DFT results

crystal & space group & case & functional & D(E) averaged from about 0.2 eV below to about 0.2 eV above E_F [states/eV per atom] & total energy per atom referenced to zero strain [meV per atom] & longitudinal stress in uniaxial tension (+) or compression (−) [GPa] \\
\hline
orthorhombic Ru2RhNiAl4 & Pmm2 & uniaxial [100] strain of -2% & HSE06 & 0.153 & 5.249 & -6.609 \\